The (001) face of ZrCo4Ge6 (I-42m) (t_film = 4.3 Å) was studied in LDA, where its electron work function equals 5.0 eV.
ordered Ba0.5Sr0.25Ca0.25Se (P2/m) was studied in r²SCAN, where its average volume per atom equals 32 Å^3/atom.